## NiHf8C4S8 [P3m1]
GGA-PBEsol results
remark: the magnetic order is undecided
magnetic moment: 0.02 μB/atom

## NdTbGaAlO6 [#2], (-112) slab, against: GaN
band alignment (HSE06, as a correction to r²SCAN) results
remark: 4f levels left out
conduction-band discontinuity ΔE_C with respect to GaN (HSE06 hybrid functional): 2.09 eV
HSE06 hole injection barrier from GaN: 1.53 eV
HSE06 limiting barrier height from GaN at the most stable surface: 1.53 eV

## Ta3Ir12Ge2 [#11]
r²SCAN results
atomic volume: 15.0 Å³ per atom

## InAl3N4 [Pmn21], neutral N vacancy
r²SCAN results
remark: unsure
ΔM_tot per vacancy: 0.00 Bohr magnetons

## Sr6Mo5O20(AsO4) [#2], (001) slab, on: anion
r²SCAN results
anion-site hydrogen adsorption energy ΔE_ads: -2.63 eV

## ThCr2Si2-type SrCo2Si2
r²SCAN results
G-modulus: 67 GPa
Young's modulus: 159 GPa

## GeSi4H2Cl [#12]
r²SCAN+rVV10 results
density: 2.38 g/cm³
decomposition energy ΔE_d (compound minus competing phases): 58 meV/atom
cohesive energy (E_coh): 3.85 eV per atom

## Ta6V13WS38 [#147]
r²SCAN results
remark: the magnetic order is undecided
highest magnetic moment on any atom: 1.78 Bohr magnetons
saturation magnetization: 0.16 T
magnitude of the spin polarization at the Fermi level: 94 %